| compound | space group | case | functional | result |
|---|---|---|---|---|
| Fe2GePdPtSi | P4mm | (1+1) SL | PET-OMat-S (machine-learned potential) | heat of formation -0.34 eV per atom |
| HfNZr2 | Cmc2_1 | - | BEEF-vdW | volume per atom 18.0 Å^3/atom |
| AsLiSSe | Pm | - | revPBE0 | threshold energy for strong absorption (10 per micrometer) 1.083 eV; n(589 nm) 4.340; n(193 nm) 1.935; extinction coefficient at 193 nm 1.769 |
| HfN2TiW4 | P2_1/m | (2+2) SL | r²SCAN | mean interatomic distance between hafnium and its 5 nearest neighbouring atoms 2.251 Å; mean interatomic distance between titanium and its 5 nearest neighbouring atoms 2.195 Å |